Within r2SCAN ΔSCF on r2SCAN+rVV10 geometries, a C atom (in C2H2; bonded to H and C, and to Si of the surface) of reacted C2H2 (turned into C3H5 (with CH3 from the slab, on Si)) on α-cristobalite SiO2(101) with 2.4 OSiMe3 and 2.4 OH per nm² (coverage 0.61 per nm²) (remark: not checked against measurements; one of several forms of this termination; other products may be lower) is found to have a core-level C 1s binding-energy shift (relative to C bonded to H and C in gaseous C2H2) of -3.00 eV, an initial-state part of the C 1s shift (relative to C bonded to H and C in gaseous C2H2) of -1.08 eV and a final-state (screening) part of the C 1s shift (relative to C bonded to H and C in gaseous C2H2) of -1.92 eV.
A C atom (bonded to 3 H and Al; C-Al 1.99 Å) of intact adsorbed AlMe3 on amorphous HfO2 with 6.7 F per nm² (coverage 0.84 per nm²) was studied in PBEsol ΔSCF on r2SCAN+rVV10 geometries (remark: not checked against measurements; one small patch, and a learned potential made the glass; the surface is metastable, as it has a lower form), where its core-level C 1s binding-energy shift (relative to C bonded to 3 H and Al in gaseous AlMe3) equals -0.76 eV.
A C atom (bonded to 3 H and C; one of 3 alike) of intact adsorbed GaEt3 on amorphous Al2O3 bearing 7.2 fluorine atoms per square nanometer (coverage 0.90 per nm²) was studied in HSE06 ΔSCF on r2SCAN+rVV10 geometries (remark: not checked against measurements; one small patch, and a learned potential made the glass; the surface is metastable, as it has a lower form; a bond of the surface opens), where its core-level C 1s binding-energy shift (relative to C bonded to 3 H and C in gaseous GaEt3) equals 0.47 eV.
Within HSE06 ΔSCF on r2SCAN+rVV10 geometries, a C atom (bonded to 2 H, N and C; one of 4 alike) of intact adsorbed SiH2(NEt2)2 on hydroxylated monoclinic ZrO2(-111), with 4.5 bridging OH per nm² (coverage 0.75 per nm²) (remark: not checked against measurements; a bond of the surface opens) is found to have a core-level C 1s binding-energy shift (relative to C bonded to 2 H, N and C in gaseous SiH2(NEt2)2) of -1.22 eV.
A C atom (in C8H20N3W; bonded to 3 H and C; one of 6 alike) of the adsorbed product of the step N-W(NtBu)2(NMe2)* + NH3 → N-W(NtBu)2(NH2)* + HNMe2 (earlier: W(NtBu)2(NMe2)2 binds at N-H and loses NMe2 as HNMe2) on (0001) face of beta-Si3N4 bearing 6.0 NH2 and 6.0 NH species per square nanometre (coverage 0.67 per nm²) was studied in PBEsol ΔSCF on r2SCAN+rVV10 geometries (remark: not checked against measurements; the product may have lower forms), where its core-level C 1s binding-energy shift (relative to C bonded to 3 H and C in gaseous W(NtBu)2(NMe2)2) equals -0.95 eV.
Within RPBE ΔSCF on r2SCAN+rVV10 geometries, a C atom (bonded to 3 H and Al) of intact adsorbed AlMeCl2 on Ru(0001), with a quarter layer of O in hcp hollows (2×2) (coverage 0.99 per nm²) (remark: not checked against measurements; the hole is probably overscreened in this small cell) is found to have a core-level C 1s binding-energy shift (relative to C bonded to 3 H and Al in gaseous AlMeCl2, after adding the adsorbate-free surface's work function) of -1.48 eV.
A C atom (bonded to 1 H at 1.10 Å and 3 Si at 1.81 to 1.84 Å; bonded to the added H; 0.7 Å into the 4H-SiC from the interface) at interstitial H (charge -1; 1.7 Å into the 4H-SiC from the interface) in a stack of SiO2 on 4H-SiC(1-100) was studied in PBEsol ΔSCF on HSE06 geometries (remark: atoms' shifts narrowly missed their lab check; one small model of the interface), where its core-level C 1s binding-energy shift (relative to the same atom without the defect) equals -2.31 eV, its initial-state part of the C 1s shift (relative to the same atom without the defect) equals -2.29 eV and its final-state (screening) part of the C 1s shift (relative to the same atom without the defect) equals -0.02 eV.